Computed values

| Formula | Symmetry | System | Functional | Remark | Result | lab value |
|---|---|---|---|---|---|---|
| ZnMgO2 | R-3m | - | MACE-MPA-0 (machine-learned potential) | - | average volume per atom 10 A^3/atom | - |
| CsCl-type RuSi | - | +3% biaxial strain in the (110) plane | vdW-DF-C09 | doubtful | N(E) within ~0.2 eV of E_F 0.127 states/eV per atom | - |
| InAgS2 | Pmm2 | - | revTPSS | - | calculated band-gap energy 0.3 eV | InAgS2 (phase not stated): band gap = 1.9 eV (300 K, thermal gap) |
| PbPdLi2O4 | I-4m2 | - | PBEsol | - | N(E) within ~0.2 eV of E_F 0.209 states/eV per atom | - |
| SrLaAlO4 | I4mm | - | SevenNet-l3i5 (machine-learned potential) | - | E_form -3.2 eV per atom | - |
| Zn3LaSi2 | P6/mmm | - | PBE | - | density 5.861 g/cm3; mean nearest-neighbour distance 2.702 angstrom; lattice parameter a 5.626 angstrom; unit-cell edge length c 4.044 angstrom; mean distance between the zinc site and the 4 closest atoms 2.593 angstrom | - |
| Sn2Ni2CuAg3 | Pm | - | r²SCAN | - | N(E) within ~0.4 eV of E_F 0.400 states/eV per atom | - |
| W2Ta3C5 | R-3m | +3% biaxial strain in the (0001) plane | PBEsol | - | N(E) within ~0.2 eV of E_F 0.405 states/eV per atom; elastic strain energy 36.42 meV/atom; mean biaxial stress (tension positive) 17.16 GPa | - |
| Ni3Mn5Li4O16 | Cm | - | PBE+U | - | E_form -1.8 eV per atom | - |
| Mo2W5 | Fmmm | +2.4% uniaxial strain along [010] | MACE-MPA-0 (machine-learned potential) | - | average volume per atom 16 A^3/atom | - |
| Pb2HfTiO6 | P4mm | +1.6% biaxial strain in the (001) plane | PBE | - | average volume per atom 14 A^3/atom | - |
| KBa6Sc | P-6m2 | - | PBE | - | average volume per atom 56 A^3/atom | - |
| TiWO5 | Amm2 | - | PBEsol | - | average volume per atom 13 A^3/atom | - |
| Sb4Se3Te3 | - | ultrathin sheet, +4.5% biaxial strain in its plane | PBE+D3(BJ) | doubtful | E_vac − E_VBM 5.2 eV | - |
| Rb3MnF7 | P4/mbm | - | PBE+U | - | maximum atom-resolved spin moment 2.970 Bohr magnetons | - |
| As4SeO | Pc | at 3 GPa | r2SCAN+D3(BJ) | - | average volume per atom 19 A^3/atom | - |